Computed values

| crystal | space group | case | functional | remark | result |
|---|---|---|---|---|---|
| cubic perovskite LaAlO3 | - | La 3d5/2 level | HSE06 | - | binding energy relative to the valence band maximum 827.49 eV |
| RbSr4(BO3)3 | Ama2 | holes | HSE06 + spin-orbit coupling | The holes are so heavy that they may hop rather than move in bands, which the calculation assumes | Seebeck coefficient α for a doping density of 1e+18/cm³ at 600 K 753 uV/K; Seebeck coefficient α for a doping density of 1e+19/cm³ at 600 K 554 uV/K; Seebeck coefficient α for a doping density of 1e+20/cm³ at 600 K 356 uV/K; Seebeck coefficient α for a doping density of 1e+21/cm³ at 600 K 152 uV/K |
| BaCuIn2Ge | I4mm | - | r2SCAN | - | energy of the highest-frequency phonon mode 23 meV |
| Na6WP4 | P6_3mc | negative charge carriers (e⁻) | r2SCAN + spin-orbit coupling | The undoped crystal's own electrons and holes change the coefficient by 10 μV/K or more up to 10¹⁸ per cm³ at 900 K, and the second set's often at heavier doping and lower temperature too. Those values hang on the gap, and on giving electrons and holes the same relaxation time. r2SCAN usually makes a gap too narrow. HSE06 gives these bands a gap of 1.80 eV | Seebeck coefficient α for a doping density of 1e+18/cm³ at 600 K -720 uV/K; Seebeck coefficient α for a doping density of 1e+19/cm³ at 600 K -522 uV/K; Seebeck coefficient α for a doping density of 1e+20/cm³ at 600 K -325 uV/K; Seebeck coefficient α for a doping density of 1e+21/cm³ at 600 K -136 uV/K |